Computed values

According to LDA, Fe$_2$Co(100) [No. 69] (5.6 Å thick) has a density of states within about 0.2 eV of the Fermi level of 1.222 states/eV per atom, a spin polarisation near the Fermi level of -51.88 % and a largest spin moment on one atom of 2.940 μB.